DFT results

When Sc6In2O [Fm-3m] is calculated with GGA-PBEsol, the heat of formation is -1.0 eV per atom.

When As_Nb in D022 niobium trialuminide [I4/mmm] (sublattice concentration 1/9) is calculated with GGA-PBEsol, the substitution energy E_sub is 3.1 eV.

When Mo_Se⁰ (next to 2 Mo and 1 W) in a sheet of WMo2Se6 (cell size N_atoms = 27) is calculated with HSE06 hybrid DFT, the theoretical highest occupied to lowest unoccupied eigenvalue gap is 1.306 eV, the total spin magnetic moment of the cell is 2 Bohr magnetons and the maximum site-projected spin moment is 1.992 Bohr magnetons.

When Cs2BiF6 [Fm-3m] is calculated with GGA-PBEsol, the νH is 0.342, the longitudinal sound velocity vl (polycrystalline) is 1.890 km/s, the transverse sound velocity vt of the polycrystalline aggregate is 0.926 km/s and the Debye temperature from elastic wave velocities is 109.8 K.

When Mn_Ca in scheelite calcium tungsten oxide (doped with 25% manganese) is calculated with HSE06 hybrid DFT, the theoretical widest gap in the density of states around EF is 5.360 eV, the theoretical highest occupied to lowest unoccupied eigenvalue gap is 5.360 eV, the total spin magnetic moment of the cell is 5 Bohr magnetons and the maximum site-projected spin moment is 4.623 Bohr magnetons.

We ran r2SCAN meta-GGA on Mn3FeB4 [Pm] and found that its longitudinal sound velocity vl (polycrystalline) is 8.616 km/s, its transverse sound velocity vt of the polycrystalline aggregate is 5.359 km/s and its Debye temperature from elastic wave velocities is 869.7 K.

When Sc4Ru3Ga [R-3m] is calculated with HSE06 hybrid DFT, the mean density of states in a window of roughly ±0.4 eV centred on EF is 0.409 states/eV per atom.

We ran GGA-PBEsol on Ti2ZnGa [P4/mmm] and found that its mean density of states in a window of roughly ±0.4 eV centred on EF is 0.855 states/eV per atom.

We ran HSE06 hybrid DFT on Br_I (4-fold site) in CsYbI3 [Pnma] (sublattice concentration 1/24) and found that its change in cell volume per atom is -0.775 %.

We ran DFT-LDA on the (110) surface of Cu7Al3 [C2/m] (7.1 Å film) and found that its mean density of states in a window of roughly ±0.2 eV centred on EF is 0.274 states/eV per atom.

When YbPt2B [P6222] is calculated with r2SCAN meta-GGA (remark: doubtful), the mean density of states in a window of roughly ±0.4 eV centred on EF is 3.777 states/eV per atom.

When AgCuS [Pnma] is calculated with HSE06 hybrid DFT (remark: doubtful), the heat of formation is -0.2 eV per atom.